Calculated properties

| crystal | symmetry | functional | result |
|---|---|---|---|
| monoclinic rubidium indium antimonide RbInSb | No. 12 | r²SCAN+rVV10 | average Bader volume of Rb 29.0 Å³; average Bader volume of In 30.2 Å³; average Bader volume of Sb 45.5 Å³ |
| orthorhombic Ba-Sr-Sn compound BaSrSn | No. 62 | DFT (r2SCAN) | average Bader volume of Ba 33.0 Å³; average Bader volume of Sr 25.9 Å³; average Bader volume of Sn 64.5 Å³ |
| tetragonal lanthanum magnesium gold germanide LaMg2AuGe | No. 107 | DFT (r2SCAN) | average Bader volume of La 24.1 Å³; average Bader volume of Mg 7.2 Å³; average Bader volume of Au 40.2 Å³; average Bader volume of Ge 34.8 Å³ |
| monoclinic potassium samarium palladium oxide KSmPdO3 | No. 12 | DFT (r2SCAN) | average Bader volume of K 18.6 Å³; average Bader volume of Sm 15.4 Å³; average Bader volume of Pd 17.0 Å³; average Bader volume of O 13.6 Å³ |
| Li3MgNi3O8 | P1 | r²SCAN+U | average Bader volume of Li 3.0 Å³; average Bader volume of Mg 4.1 Å³; average Bader volume of Ni 6.9 Å³; average Bader volume of O 12.4 Å³ |
| monoclinic La6IrP2Se3 | No. 12 | r²SCAN+rVV10 | average Bader volume of La 22.6 Å³; average Bader volume of Ir 33.5 Å³; average Bader volume of P 31.9 Å³; average Bader volume of Se 33.6 Å³ |
| Y2HfPd9 | P4/mmm | DFT (r2SCAN) | average Bader volume of Y 13.2 Å³; average Bader volume of Hf 12.5 Å³; average Bader volume of Pd 17.9 Å³ |
| orthorhombic cesium gold iodide Cs4AuI3 | No. 65 | r²SCAN+rVV10 | average Bader volume of Cs 42.0 Å³; average Bader volume of Au 54.9 Å³; average Bader volume of I 63.2 Å³ |